Ca3SrTe4 in Cmmm by r²SCAN+rVV10 with HSE06 band edges -> p-type doping limit above the VBM -0.51 eV, n-type doping limit below the CBM -1.10 eV
orthorhombic calcium titanate by r²SCAN with HSE06 band edges (remark: By its imaginary polar vibration the perfect crystal would distort at 0 K, and these numbers are for the undistorted form) -> p-type doping limit above the VBM 1.28 eV, n-type doping limit below the CBM -0.97 eV
Br7Nb3S in P3m1 by r²SCAN+rVV10 with HSE06 band edges -> p-type doping limit above the VBM -0.05 eV, n-type doping limit below the CBM -0.52 eV
Ag2AlInO4 in P-3m1 by r²SCAN with HSE06 band edges (remark: only lower bounds) -> p-type doping limit above the VBM -0.53 eV, n-type doping limit below the CBM 0.31 eV